Simulation summary

| formula | system | functional | remark | weight of the assigned motion in the band [%] |
|---|---|---|---|---|
| clean Si(100)-p(2×2) with buckled dimers | band of the rock of CH3 bonded to N (the highest in wavenumber of 3 such; 3 modes per cell) at the reacting site after the step HfCp(NMe2)3 → Hf(C5H5)(NMe2)2* + NMe2*, 1.2 nm² supercell | r²SCAN+rVV10 | the product may have lower forms | 71 |
| a-HfO₂ with 6.7 surface OH sites per nm² | band of the Hf-O stretch of OH bonded to two Hf (mixed with the Hf-Cl stretch of Cl bonded to Hf; the lower in wavenumber of 2 such; one mode per cell) at the reacting site after the step O-HfCl3* + H2O → O-HfCl2(OH)* + HCl (earlier: HfCl4 binds at O-H and loses Cl as HCl), 1.2 nm² supercell | r²SCAN+rVV10 | one small patch, and a learned potential made the glass; the product may have lower forms; less sure, as it couples to atoms that were held | 60 |
| α-cristobalite SiO2(101) with 4.9 single silanols per nm² | band of the bend of OH bonded to Hf and Si (the lower in wavenumber of 2 such; one mode per cell) at the reacting site before the step Hf-O-H* + GaMe3 → Hf-O-GaMe2* + CH4 (earlier: HfCl4 binds at O-H and loses Cl as HCl, then H2O replaces the grafted group's Cl with OH, releasing HCl (three times)), 1.6 nm² cell | r²SCAN+rVV10 | less sure, as it couples to atoms that were held | 63 |
| W(110) with O occupying threefold hollows at half-monolayer coverage, (2×1) | band of the antisymmetric deformation of CH3 bonded to N (mixed with the umbrella of CH3 bonded to N; 4 modes per cell) at the reacting site after the step SiMe3(NMe2) → SiMe3* + NMe2*, 1.1 nm² supercell | r²SCAN+rVV10 | the product may have lower forms | 68 |
| bare (0001)-oriented Ru | band of the skeletal bend at N bonded to two C, Ru and Ta (mixed with the skeletal bend at Ta bonded to four N and three Ru; the lower in wavenumber of 2 such; 3 modes per cell) at the reacting site after the step Ta(NMe2)5 → Ta(NMe2)4* + NMe2*, 1.0 nm² supercell | r²SCAN+rVV10 | the product may have lower forms | 43 |
| bare (110)-oriented Mo | band of the bend of CH bonded to two C and Mo (mixed with the C-C stretch of CH bonded to two C and Mo; the higher in wavenumber of 2 such; one mode per cell) at the reacting site before the step C5H5* + H* → CpH (earlier: CpH dissociates at a bond to H), 1.1 nm² supercell | r²SCAN+rVV10 | - | 49 |
| OH-terminated α-Al₂O₃(0001) with 15.3 bridging OH nm⁻² | band of the Mo-F stretch of F bonded to Mo (mixed with the Al-O stretch of OH bonded to two Al; one mode per cell) at the reacting site before the step O-H* + (O)2MoF4* → (O)3MoF3* + HF (earlier: MoF6 binds at O-H and loses F as HF, then the grafted group loses F as HF to another O-H), 1.4 nm² supercell | r²SCAN+rVV10 | less sure, as it couples to atoms that were held | 40 |